one Re atom on free-standing monolayer h-BN with a four-atom hole (one B and its three neighbours) / r2SCAN+rVV10 (remark: this method missed its lab check; the path didn't fully converge; a second code binds it more weakly) / E_TS − E_free atom for penetration through the sheet: -3.65 eV
a-In-Ga-O (cation ratio In:Ga = 1:1), O atom (bonded to 3 In and 1 Ga; 2.95 Å from the defect) at interstitial H (charge -1; as H on metal; nearest metals Ga at 1.6 Å, Ga at 2.5 Å, Ga at 2.5 Å, In at 2.9 Å and Ga at 3.2 Å) / r²SCAN (remark: not checked against measurements; a learned potential made the glass; usually not the lowest form at this charge; without the cell's charged background, about 0.2 eV higher per unit of positive charge; with the core hole its sign may differ) / initial-state O 1s core-level shift (CLS) from the mean O binding energy in the defect-free film: 0.29 eV / O 1s BE shift (initial state only, same atom, defective minus pristine): -0.03 eV
bare Ru(0001), band of the up-and-down vibration of H bonded to three Ru (one mode per cell) at the reacting site before the step NMe2* + H* → HNMe2 (earlier: HNMe2 dissociates at a bond to H), 1.0 nm² cell / r2SCAN+rVV10 (remark: not checked against measurements) / IR band intensity per simulation cell (electric field along the surface normal): 0.0 km/mol
AlH₃(N(CH₃)₃)* → AlH₂(N(CH₃)₃)* + H* on Al-terminated Al₃Ta(110) / r2SCAN+rVV10//rev-vdW-DF2 (remark: the same calculation in rev-vdW-DF2 missed its lab check; the saddle is mainly another motion than the bond's breaking; the top lies below the separated reactants or products) / activation energy (E_a) relative to the adsorbed reactant state: 0.12 eV / transition-state level on the energy profile, with the gas-phase reactant as zero: -1.71 eV
a-Ga-Zn-O (cation ratio Ga:Zn = 2:1), Zn atom (bonded to 4 O at 1.91 to 2.11 Å), quenched, defect-free, sample ID 2 / r²SCAN (remark: such values missed their lab check; a learned potential made the glass) / ⁶⁷Zn C_Q: 21.1 MHz / electric-field-gradient (EFG) asymmetry η: 0.27
the gas-phase dissociative ionization e⁻ + CH2OH → CH2⁺ + OH + 2 e⁻, parent molecule: hydroxymethyl radical / B2GP-PLYP-D3(BJ)//ωB97X-D3(BJ) (remark: not checked against measurements) / 0 K thermochemical threshold energy: 14.73 eV
amorphous In-Ga-Zn oxide (In:Ga:Zn = 5:1:6), In atom (bonded to 5 O; 3.37 Å from the defect) at interstitial H (charge -1; as H on metal; nearest metals In at 1.8 Å, Zn at 2.2 Å, Zn at 2.5 Å, Zn at 3.2 Å and In at 3.3 Å) / HSE06 on r2SCAN geometries (remark: such values missed their lab check, which had only other elements; a learned potential made the glass; usually not the lowest form at this charge) / ¹¹⁵In quadrupolar coupling constant C_Q: 228 MHz
amorphous SiO2 with 4.1 OH per nm², reaction O-H* + SiH2(NHtBu)2 → O-SiH(NHtBu)2* + H2 (first ligand exchange), 1.45 nm² cell / HSE06-D3(BJ)//r2SCAN+rVV10 (remark: one patch of a glass that a learned potential made) / computed initial band gap E_g of the thin slab with its surface states: 7.32 eV / highest occupied level of the slab relative to the vacuum level before the reaction: -9.10 eV / slab LUMO energy relative to vacuum before the reaction step: -1.78 eV / computed E_LUMO − E_HOMO of the thin slab in the TS configuration (surface states counted): 4.94 eV / computed thin-slab band gap with surface states for the product surface after any gaseous product has desorbed: 5.28 eV / top of the slab's occupied states referenced to vacuum after the step once any gaseous product has left: -6.70 eV
splitting of the silicon model compound Si(SiH₃)₂F-SiH₃ at the Si-Si bond by the OH⁻ anion in water, with 3 extra explicit water molecules and 1 M etchant, via an associative route / ωB97M-V/SMD//B3LYP-D4 (remark: this method missed its lab check; no saddle was found, so a constrained structure stands in for it) / ΔE_el(TS2, Si–Si cleavage) vs. separated reactants: -58.8 kJ mol⁻¹
gaseous FeCl2(CO)4⁻, doublet, anion of: tetracarbonyldichloroiron / ωB97X-D3(BJ) / centre-to-ligand Fe–Cl distance: 2.610 angstrom / centre-to-ligand Fe–C distance: 1.852 angstrom / smallest C–Fe–C bond angle: 90 deg / max. bond angle C-Fe-C: 177 deg / smallest C–Fe–Cl bond angle: 88 deg / max. bond angle C-Fe-Cl: 92 deg
isolated system of one neutral lithium atom and one neutral calcium atom, lowest-lying state found, unrestricted orbitals / scalar-relativistic MP2 (remark: unlike r2SCAN's) / N_α − N_β at R = 0.7 Å: 1 / N_α − N_β at R = 1.1 Å: 1 / N_α − N_β at R = 1.2 Å: 1 / N_α − N_β at R = 1.3 Å: 1 / N_α − N_β at R = 1.4 Å: 1 / N_α − N_β at R = 1.5 Å: 1
gaseous bis(tert-butylimido)bis(dimethylamido)molybdenum (Mo(NtBu)2(NMe2)2), C atom (bonded to 3 H and N; one of 4 alike), single molecule in vacuum / HSE06 ΔSCF on r2SCAN+rVV10 geometries (remark: its lab check passed, but lacked some of these elements) / C 1s CEBE (vs. vacuum, calibrated to one measured line): 290.78 eV / C 1s chemical shift referenced to the carbon atom bonded to 4 H in the free CH₄ molecule: -0.06 eV
gaseous SnCl4(SMe2), name: tetrachloro(dimethyl sulfide)tin / binary-encounter-Bethe (BEB) theory on Hartree-Fock orbitals with an ωB97M-V threshold (remark: not checked against measurements) / k_ion (Maxwellian electrons, k_BT = 2 eV): 3.9e-16 m³/s / k_ion (Maxwellian electrons, k_BT = 3 eV): 3.8e-15 m³/s / k_ion (Maxwellian electrons, k_BT = 5 eV): 2.9e-14 m³/s / k_ion (Maxwellian electrons, k_BT = 10 eV): 1.6e-13 m³/s
Mg and Hf co-doped wurtzite Al₀.₇₅Sc₀.₂₅N (4.17% and 4.17% of cation sites, respectively), zero pressure, one Al₃₂Sc₁₂Hf₂Mg₂N₄₈ SQS / HSE (remark: this method missed its lab check) / computed band gap (counting any defect levels): 4.38 eV
Au, vacancy-mediated silver diffusion on the gold sublattice, path: the lowest for long-range travel / r²SCAN / activation energy for migration: 0.54 eV
Ga₂O₃ glass, one He atom, at one supercell's bottleneck, ringed by 5 Ga and 5 O atoms and centred 1.7 Å from the nearest atom of the empty host, with a closest He–O contact of 1.98 Å / r2SCAN+rVV10 (remark: not checked against measurements; a learned potential made the glass) / permeation barrier (highest point on the lowest-barrier path through the glass, relative to the free gas): 1.19 eV / E_TS − E_min for diffusion (TS: highest point of the easiest path through the glass, min: lowest-energy site): 1.00 eV / ZPE correction to the activation energy of permeation: 0.08 eV
Mo in Im3̄m, No. 229, isolated 4.01 nm thick (110) slab, number of atomic layers N = 18 / RPBE on rescaled r2SCAN geometries (remark: this method missed its lab check on elements' work functions) / workfunction ϕ: 4.40 eV
Mo(NH)I₂* → MoI₂* + NH* on the Mo/N-terminated β-Mo₂N(001) surface / RPBE//rev-vdW-DF2 (remark: the program warned about an electronic state) / activation energy (E_a) relative to the adsorbed reactant state: 0.87 eV
amorphous oxide with a metal composition of In:Ga:Zn = 3:2:1, O atom (bonded to 3 In and 1 Zn at 2.07 to 2.25 Å), quenched, defect-free, sample ID 2 / r²SCAN (remark: such values missed their lab check; a learned potential made the glass) / C_Q (e²qQ/h) of ¹⁷O: -2.48 MHz / electric-field-gradient (EFG) asymmetry η: 0.64
wurtzite GaN in P63mc, interstitial F next to interstitial H, charge 0, Cs symmetry, local vibrational mode: the 4th highest of 8 / r²SCAN (remark: may lie within the host's longitudinal optical band) / harmonic vibrational frequency: 780 1/cm / mode wavenumber in the harmonic approximation (one N 1.01 Å from the defect's H labelled as ¹⁵N rather than ¹⁴N): 766 1/cm
the gas-phase dissociative ionization e⁻ + TiCl4(SMe2) → TiCl3(SMe2) + Cl⁺ + 2 e⁻ / B2GP-PLYP-D3(BJ)//ωB97X-D3(BJ) (remark: not checked against measurements) / 0 K thermochemical threshold energy: 16.32 eV
Zr in P63/mmc, H migration by the interstitial mechanism, no tunneling, in the slowest direction, nearly isotropic / r2SCAN + harmonic transition-state theory (remark: this method missed its lab check on activation energies) / log₁₀ D (D in m²/s) at 100 °C: -12.5 / log₁₀ D (D in m²/s) at 400 °C: -9.7 / log₁₀ D (D in m²/s) at 800 °C: -8.4 / Arrhenius activation energy E_a of diffusion at 400 °C: 0.46 eV / log₁₀ of the diffusivity prefactor in m²/s at 400 °C: -6.3
o-Hf₀.₅Zr₀.₅O₂ (Pca2₁, polar), coherent with the (001) plane of the polar phase at +1% biaxial strain, in its own most stable orientation, one SQS supercell (Hf₁₆Zr₁₆O₆₄) / DFT-LDA (remark: not checked against measurements) / energy above the polar Pca2_1 film: -3.8 meV per formula unit
aqueous cleavage of the Si-C bond of Si(OH)3-C≡CH (a cluster model of a low-k film, as made or after a plasma) by OH⁻, with 3 extra explicit water molecules and 1 M etchant, via an associative route / LC-ωPBE-D3(BJ)/SMD//B3LYP-D4 (remark: this method missed its lab check) / Gibbs energy of activation at 25 °C taken as the largest increase from the reactants or any preceding minimum: 57.9 kJ mol⁻¹ / log10 of the Eyring rate constant per bond (s⁻¹) at 25 °C and 1 M etchant: 2.7